Computed values

1. Al on Sn's site in free-standing monolayer 1T-SnSe2: DFT-HSE06 (remark: not checked against measurements) formation energy when neutral (from fcc Al and α-Sn) -0.12 eV
2. amorphous CaMgSi2O6, reaction Ca-O + H2O → Ca-OH + H-O of one molecule with one Ca-O bond, at one 2.24 Å bond picked for a low transition state, with the attacked Ca bonded to 5 O, and the leaving O to 1 Si, 1 Mg and 1 Ca at angles of 99° and 107° to the bond, in the product: r2SCAN+rVV10 (remark: a learned potential made the glass; other bonds change too; the attacked bond doesn't fully break) attacked-Ca Bader charge 1.61 e, Bader charge q(O) of the leaving atom -1.55 e, Bader effective charge of the O atom originating from the molecule -1.42 e, Bader effective charge of the H atom that undergoes transfer 0.69 e
3. amorphous oxide with a metal composition of In:Ga:Zn = 5:1:6, Zn atom (bonded to 3 O and 1 H; to 4 O without the defect; 1.72 Å from the defect) at an O vacancy holding one H (charge +1; as H on metal; the missing O was bonded to 1 In, 1 Ga and 1 Zn; nearest metals Zn at 1.8 Å, Ga at 2.0 Å, In at 2.7 Å, Zn at 3.3 Å and Zn at 3.4 Å): LAK on r2SCAN geometries (remark: such values missed their lab check; a learned potential made the glass) ⁶⁷Zn C_Q -25.7 MHz
4. low-density a-InGaZnO4 (ρ = 5.53 g/cm³), In atom (neighbours O at 2.09, 2.17, 2.20, 2.23 and 2.56 Å; nearest metal Ga at 2.95 Å; 1.97 Å from the defect) at an O vacancy (charge +1; the missing O was bonded to 2 In and 1 Ga; nearest metals In at 2.0 Å, Ga at 2.0 Å, In at 2.7 Å, Ga at 2.9 Å and Zn at 3.3 Å): HSE06 on r2SCAN geometries (remark: a learned potential made the glass; this form is never the stable one in HSE06) site-projected s spin magnetisation (PAW sphere) 0.058 electrons, p-projected spin density integrated over the atomic PAW sphere 0.059 electrons, d component of the site-projected spin magnetisation (PAW sphere) 0.014 electrons
5. loss of F⁻ from RuF3(NH2) on gas-phase electron attachment to leave neutral RuF2(NH2): B2GP-PLYP-D3(BJ)//ωB97X-D3(BJ) (remark: not checked against measurements; a ground state's spin is unsure) 0 K thermochemical limit for the reaction 0.06 eV
6. aqueous [BOF3]²⁻, tetrahedral, singlet: B3LYP-D4/C-PCM with 12 explicit outer waters average boron–fluorine bond length 1.467 Å, average B=O bond length 1.370 Å, nHB donated to outer-shell waters 0.00, total number of HBs accepted from the outer solvating waters 6
7. isolated system of one neutral silicon atom and one neutral bismuth atom, lowest-energy state found, with respect to the isolated atoms: scalar-relativistic Hartree-Fock (remark: not checked against measurements; lacks spin-orbit coupling, which matters here) two-body interaction energy at 1 Å separation 148.4 eV, two-body interaction energy at 1.1 Å separation 97.63 eV, two-body interaction energy at 1.2 Å separation 65.59 eV, two-body interaction energy at 1.3 Å separation 44.57 eV, two-body interaction energy at 1.4 Å separation 30.32 eV, two-body interaction energy at 1.5 Å separation 20.42 eV
8. c-BP, Cl incorporated on the P sublattice (Cl_P), defects of charge +2 at 1 × 10²⁰ cm⁻³, no scattering by free electrons or holes: r2SCAN + T-matrix and Boltzmann transport (remark: this method missed its lab check on dopants that give free carriers) average inverse relaxation time for phonon-defect scattering at 1.5 THz 0.37 ns⁻¹, average inverse relaxation time for phonon-defect scattering at 2 THz 1.4 ns⁻¹, average inverse relaxation time for phonon-defect scattering at 3 THz 15 ns⁻¹, average inverse relaxation time for phonon-defect scattering at 4 THz 490 ns⁻¹, average inverse relaxation time for phonon-defect scattering at 6 THz 55 ns⁻¹, average inverse relaxation time for phonon-defect scattering at 8 THz 92 ns⁻¹